## amorphous As39S40Se21
r²SCAN+rVV10 results
remark: a learned potential made the glass
harmonic specific heat at 500 K: 0.412 J/g·K
harmonic specific heat at 600 K: 0.416 J/g·K

## melt-quenched amorphous Ge₂₆S₇₄
r²SCAN+rVV10 results
remark: a learned potential made the glass
harmonic specific heat at 500 K: 0.556 J/g·K
harmonic specific heat at 600 K: 0.565 J/g·K

## melt-quenched amorphous 68.4HfO₂–31.6Y₂O₃ (mol%)
r²SCAN+rVV10 results
remark: a learned potential made the glass; this method failed its lab check; its conductivities tend to be low
thermal conductivity (Allen-Feldman, 300 K): 0.869 W/mK
thermal diffusivity α at room temperature: 0.352 mm²/s

## melt-quenched amorphous Si₀.₇₇Y₀.₂₃O₁.₄₄₂N₀.₂₉₅
r²SCAN+rVV10 results
remark: a learned potential made the glass
harmonic specific heat at 100 K: 0.223 J/g·K
harmonic specific heat at 150 K: 0.349 J/g·K
harmonic specific heat at 200 K: 0.455 J/g·K
harmonic specific heat at 250 K: 0.543 J/g·K
harmonic specific heat at room temperature: 0.615 J/g·K
harmonic specific heat at 400 K: 0.722 J/g·K

## melt-quenched amorphous 60Al₂O₃–40TeO₂ (mol%)
DFT (r2SCAN) results
remark: a learned potential made the glass
ε_s: 10.648

## melt-quenched amorphous Si₃₄Se₃₇Te₂₉
r²SCAN+rVV10 results
remark: a learned potential made the glass; its conductivities tend to be high
Cahill–Pohl κ_min at room temperature: 0.25 W/mK
Cahill-Pohl minimum thermal conductivity at high temperature: 0.25 W/mK
v_L: 2.25 km/s
shear wave speed: 1.24 km/s

## melt-quenched amorphous 67.9HfO₂–21.2La₂O₃–10.9SiO₂ (mol%)
r²SCAN+rVV10 results
remark: a learned potential made the glass
optical dielectric constant: 4.11
ε(0): 23.5

## a-Co₆₀Fe₂₉Nb₁₁
DFT (r2SCAN) results
remark: a learned potential made the glass; some cells are partly ordered
dens.: 8.54 g/cc